Computed values

Y2NiB10 (Pbam) was studied in DFT-r2SCAN, where its elastic stiffness C44 equals 82.1 GPa, its elastic stiffness C55 equals 87.6 GPa and its elastic stiffness C66 equals 207 GPa. Within DFT-r2SCAN, AgGa3La2 (P3m1) is found to have an unscreened intraband plasma energy of 1.60 eV, an unscreened plasma energy (minimum over polarisation directions) of 1.19 eV, a lowest volume plasmon energy Ep of 12.49 eV, a solar absorptance αs (opaque) of 43 %, a daylight transmission at 10 nm thickness of 20 % and a spectral width of the hyperbolic regime of 0.00 eV. Within DFT-r2SCAN, Al4GeIr (I41/amd) is found to have an Ir–Al nearest-neighbor distance of 2.50 Å and an Al–Ge nearest-neighbor distance of 2.66 Å. ordered Ta0.5Nb2.5Mo2 (P4/mmm) was studied in DFT-r2SCAN, where its real part of the dielectric constant at a wavelength of 633 nm equals -4.1 and its absorptive part ε2 of the complex permittivity for 633 nm light equals 23. Within DFT-r2SCAN, Sc3Ru3GaGe2 (P-62m) is found to have a Vzz(Ge) of 10.1 ×10²¹ V/m², an asymmetry parameter of the electric field gradient at Ge of 0.00, a Ge NQCC (absolute value) of 47.9 MHz and a highest Ge NQR frequency of 7.98 MHz. MoRhTiV (F-43m) was studied in DFT-r2SCAN, where its Ti-3d N(EF) per eV per Ti atom equals 0.27, its V-3d N(EF) per eV per V atom equals 0.63, its Mo-4d N(EF) per eV per Mo atom equals 0.19 and its Rh-4d N(EF) per eV per Rh atom equals 0.27. LaYC4 (C2/m) was studied in DFT-r2SCAN, where its elastic stiffness C11 equals 253 GPa, its elastic stiffness C12 equals 42.2 GPa, its elastic stiffness C13 equals 115 GPa, its elastic stiffness C22 equals 155 GPa, its elastic stiffness C23 equals 66.5 GPa and its elastic stiffness C33 equals 137 GPa. As2GeO4 (P21/c) was studied in DFT-r2SCAN, where its average Bader volume of Ge equals 18.9 Å3, its average Bader volume of As equals 17.8 Å3 and its average Bader volume of O equals 14.4 Å3. Sn4AsTe2S (P2/m) was studied in r2SCAN+rVV10, where its S-3p N(EF) per eV per S atom equals 0.18. Ag6BaIn4 (P-6) was studied in DFT-r2SCAN, where its L* equals 83, its a* equals 7, its yellowness (b*) equals -1 and its C* value in CIELAB color space equals 7. Within DFT-HSE06, BiCl2KO4S (P212121) is found to have a calculated minimum direct energy gap of 5.40 eV, a calculated band gap with SOC of 4.30 eV and a calculated direct band gap with SOC of 4.40 eV. ScHf2Rh3 (P4/mmm) was studied in DFT-r2SCAN, where its Vzz(Sc) equals -0.79 ×10²¹ V/m², its asymmetry parameter of the electric field gradient at Sc equals 0.00, its Sc NQCC (absolute value) equals 4.23 MHz, its highest Sc NQR frequency equals 0.906 MHz, its Vzz(Hf) equals -1.33 ×10²¹ V/m² and its asymmetry parameter of the electric field gradient at Hf equals 0.00. MoRu4Zr5 (P4/mmm) was studied in DFT-r2SCAN, where its Vzz(Mo) equals 5.47 ×10²¹ V/m², its asymmetry parameter of the electric field gradient at Mo equals 0.00, its Mo NQCC (absolute value) equals 2.91 MHz and its highest Mo NQR frequency equals 0.873 MHz. MoO6SiV2 (P1) was studied in r2SCAN+U, where its molybdenum site moment equals -1.58 μ_B. Within r2SCAN+rVV10 shifted to the HSE06 gap, C8H5FeNO2S (P21/m) is found to have a refractive index at 589 nm for light polarized along b of 1.80, a RI at 589 nm (39° from the c axis) of 1.84 and an index of refraction at 589 nm along a principal axis tilted 40° from a of 1.97. brushite CaHPO4·2H2O was studied in r2SCAN+rVV10, where its average Bader charge of Ca equals 1.67 e, its average Bader charge of H equals 0.64 e, its average Bader charge of P equals 3.86 e and its average Bader charge of O equals -1.45 e.